Computed values

Formula; Case; Method; Remark; Carbon-13 contact hyperfine coupling [MHz]; Dipolar part of the ¹³C hyperfine interaction, (A∥ − A_iso)/2 [MHz]; ∫(ρ↑ − ρ↓) dV over the atom's Voronoi cell [electrons]; s-orbital spin population in the atom's PAW sphere [electrons]; PAW-sphere p spin population of the atom [electrons]
diamond (carbon); Li(C) center, charge +1, spin 1, about C3v symmetry, nucleus: C with 4 C at 1.52 to 1.56 Å and 1 Li at 2.06 Å, 1.52 Å from the atom with the most spin, mean of 3 alike; HSE; may be spin-contaminated; -7.15; 1.35; 0.007; -0.002; -0.003
4H-silicon carbide; S(C)–O(i) complex, 4H polytype, charge +1, spin 1/2, on the quasi-cubic site of C, about C1 symmetry, nucleus: C with 3 Si at 1.80 to 1.90 Å, with the most spin; HSE; this charge is never the stable one; 74.8; 58.5; 0.615; 0.022; 0.327